La$_{2}$MgPdO$_{6}$ (lanthanum magnesium palladium oxide) [R$\bar{3}$] by r2SCAN => electron mass (in the ab plane) 2.0 m_e, electron mass (along c) 1.5 m_e
BiGa$_{2}$Se$_{4}$ (bismuth gallium selenide) [P4/nnc] by r²SCAN+rVV10 => electrons per atom (filled shells, Ga 4p) 1.7, electrons per atom (filled shells, Se 4p) 4.5, band centre from the valence band top (filled shells, Se 4p) -2.20 eV
Er$_{3}$Ru$_{4}$Si$_{12}$ (erbium ruthenium silicide) [Cmce] by r2SCAN => states at the Fermi level per eV per atom of its element (Er 5d) 0.28, states at the Fermi level per eV per atom of its element (Ru 4d) 0.27, states at the Fermi level per eV per atom of its element (Si 3p) 0.10
CsNdTe2 [R-3m] by r²SCAN+rVV10 => band centre from the valence band top (filled shells, Te 5p) -1.45 eV
LaRuSbO$_{6}$ [P312] by r2SCAN => mean electron mass 6.60 electron masses
Y$_{2}$RhIrB$_{2}$N$_{2}$ [P$\bar{4}$m2] by r2SCAN => plasma frequency 3.14 eV, rms Fermi velocity 5.63 ×10⁵ m/s, resistivity times mean free path 30.5 ×10⁻¹⁶ Ω m², lowest plasma frequency 3.05 eV, highest plasma frequency 3.18 eV, resistivity times mean free path along best axis 27.7 ×10⁻¹⁶ Ω m²
Nb-1212 (Sr$_{2}$GdCu$_{2}$NbO$_{8}$) [I4/mcm] by r2SCAN => mean spins with what they induce (Gd) 6.98 μB, mean spins with what they induce (Cu) 0.63 μB
C$_{12}$H$_{10}$CuIN$_{6}$ [P$\bar{1}$] by r²SCAN+SOC => valence spin splitting 0.00 meV, valence spin splitting coefficient α 0.00 eV Å, conduction spin splitting 0.00 meV, conduction spin splitting coefficient α 0.00 eV Å
CoSn(SO$_{4}$)$_{2}$ [P$\bar{1}$] by r²SCAN+U => hole mass (at 10° from [1−11]) 1.7 m_e, hole mass (at 14° from [1−1−1]) 3.6 m_e, hole mass (at 6° from [110]) 17 m_e
(NH$_{4}$)$_{2}$Cu(PO$_{3}$F)$_{2}$·2H$_{2}$O [C2/m] by HSE06 => sizes of the largest moments within atomic spheres (Cu) 0.81 μB
PdPtCu3 [C2/m] by r2SCAN => permittivity at 633 nm (ε1) -11, permittivity at 633 nm (ε2) 19
Li8Pr7Ge10 [Cmmm] by r2SCAN => unscreened plasma energy of free electrons 1.93 eV, least unscreened plasma energy over polarisations 1.15 eV, lowest plasmon 14.18 eV, sunlight absorbed by an opaque piece 53 %, daylight through a 10 nm film 26 %, width of hyperbolic range 0.00 eV
Cs6AuH4 [Cmcm] by r²SCAN+rVV10 => calculated band gap 0.0 eV
Sc$_{6}$IrAg$_{5}$ intermetallic [Immm] by r2SCAN => reflectance (450 nm) 33 %, reflectance (550 nm) 39 %, reflectance (633 nm) 48 %, reflectance (650 nm) 50 %
YThPd$_{2}$ intermetallic [Amm2] by r2SCAN => resistivity times mean free path along worst axis 17.0 ×10⁻¹⁶ Ω m²
CuAsTe$_{2}$ [Pnma] by r²SCAN+rVV10 shifted to the HSE06 gap => calculated onset above band gap 0.14 eV, onset of direct absorption at 10 per μm 1.06 eV, direct absorption at 589 nm 53 per μm, efficiency of an ideal solar cell 0.5 μm thick by direct absorption 20.1 %
Ba$_{2}$PrSbO$_{6}$ [R$\bar{3}$] by HSE06 (remark: 4f levels left out) => calculated least direct gap 5.81 eV, calculated band gap with spin-orbit coupling 5.71 eV, calculated least direct gap with spin-orbit coupling 5.81 eV
SrLaFeSnO$_{6}$ [Pc] by HSE06 => calculated least direct gap 3.81 eV, calculated band gap with spin-orbit coupling 3.79 eV
BaScAu2Sb2 [P-3m1] by r²SCAN+rVV10 => mean Bader charge (Ba) 1.28 e, mean Bader charge (Sc) 1.60 e, mean Bader charge (Au) -1.01 e, mean Bader charge (Sb) -0.43 e
trigonal Bi$_{2}$Ge$_{2}$Te$_{5}$ by r²SCAN+rVV10 => mean Bader charge (Bi) 0.74 e, mean Bader charge (Ge) 0.46 e, mean Bader charge (Te) -0.48 e
LiWP$_{2}$O$_{7}$ [P2$_{1}$] by r²SCAN+U shifted to the HSE06 gap => onset of direct absorption at 1 per μm 4.64 eV, calculated onset above band gap 1.25 eV, onset of direct absorption at 10 per μm 6.99 eV, direct absorption at 589 nm 0.00 per μm, efficiency of an ideal solar cell 0.5 μm thick by direct absorption 0.0 %
La$_{4}$RuGa$_{3}$ intermetallic [Pmm2] by r2SCAN => electrons per atom (filled shells, La 5d) 2.1, band centre from the Fermi level (filled shells, La 5d) -1.62 eV, electrons per atom (filled shells, La 4f) 0.2, band centre from the Fermi level (filled shells, La 4f) -1.31 eV, electrons per atom (filled shells, Ru 4d) 7.4, band centre from the Fermi level (filled shells, Ru 4d) -1.96 eV
VFe$_{4}$Zn intermetallic [F$\bar{4}$3m] by r2SCAN => electrons per atom (filled shells, V 3d) 3.9, band centre from the Fermi level (filled shells, V 3d) -2.06 eV, electrons per atom (filled shells, Fe 3d) 6.8, band centre from the Fermi level (filled shells, Fe 3d) -2.64 eV, electrons per atom (filled shells, Zn 3d) 10, band centre from the Fermi level (filled shells, Zn 3d) -7.36 eV
Hf$_{2}$ZnGe$_{2}$ (hafnium zinc germanide) [C2/m] by r2SCAN => mean interband ε2 from 800 to 2500 nm 39
Sc$_{2}$NiZn intermetallic [P4/mmm] by r2SCAN => states at the Fermi level 0.58 per eV per atom
Na5Pu3O12 [P-62m] by r2SCAN => net moment 0.2 μB per atom
Hf2GaSb3 [P-4m2] by r2SCAN => volume 22 Å³ per atom
La$_{4}$ZrSn$_{3}$ intermetallic [I4/mcm] by r2SCAN => nearest neighbours (Zr–Sn) 3.05 Å, nearest neighbours (Sn–Sn) 3.11 Å, nearest neighbours (La–La) 3.25 Å
Pd4AgBi [C2/m] by r2SCAN => nearest neighbours (Pd–Pd) 2.81 Å, nearest neighbours (Pd–Ag) 2.83 Å, nearest neighbours (Pd–Bi) 2.87 Å
Y$_{2}$(CN$_{2}$)$_{3}$ [R$\bar{3}$c] by r2SCAN => electrons per atom (filled shells, Y 4d) 1.2, band centre from the valence band top (filled shells, Y 4d) -3.40 eV, electrons per atom (filled shells, C 2p) 1.9, band centre from the valence band top (filled shells, C 2p) -4.31 eV, electrons per atom (filled shells, N 2p) 3.9, band centre from the valence band top (filled shells, N 2p) -2.83 eV
Cr$_{5}$Rh intermetallic [P4/mmm] by r2SCAN => reflectance (450 nm) 53 %, reflectance (550 nm) 55 %, reflectance (633 nm) 55 %, reflectance (650 nm) 56 %
YCo$_{2}$GeSi [I4mm] by r2SCAN => unscreened plasma energy of free electrons 3.98 eV, least unscreened plasma energy over polarisations 3.31 eV, lowest plasmon 17.14 eV, plasmonic quality −ε1/ε2 at 633 nm 0.21, sunlight absorbed by an opaque piece 46 %, daylight through a 10 nm film 42 %